Calculated properties

Calculations on Co4Cu5 (space group I4/mmm, #139) with MACE-MPA-0 (machine-learned potential) yield a volume per atom of 11.5 Å³/atom.
With r2SCAN+rVV10, we obtain for RhCoP (space group F-43m, #216) a volume per atom of 12.5 Å³/atom.